Computed values

| compound | case | theory | remark | result |
|---|---|---|---|---|
| Cl adatom on Ni-terminated δ-Ni2Si(100) (b < a < c setting) with 5.7 I nm⁻² preadsorbed | surface cell area 1.05 nm² | rev-vdW-DF2 | - | shortest bond from adsorbate Cl to surface Si 2.26 Å; shortest bond from adsorbate Cl to surface Ni 2.28 Å |
| atomic Cl adsorbed on Si-terminated TaSi2(10-12) precovered with 5.9 Si per nm² | surface cell area 1.53 nm² | rev-vdW-DF2 | the search may have missed a lower arrangement of the layer | shortest bond from adsorbate Cl to surface Si 2.09 Å |
| adsorbed Cl atom on PtSi(011) (setting b < a < c) with Si termination and a precoverage of 4.4 PF3 per nm² | surface cell area 1.58 nm² | rev-vdW-DF2 | the layer has a lower arrangement that the search missed; the search may have missed a lower arrangement of the layer | shortest bond from adsorbate Cl to surface Si 2.12 Å |
| atomic Cl adsorbed on Si-terminated CoSi2(111) precovered with 0.7 iPr-dad per nm² | 1.49 nm² cell, iPr-dad: 1,4-diisopropyl-1,4-diazabutadiene | rev-vdW-DF2 | - | shortest bond from adsorbate Cl to surface Si 2.13 Å |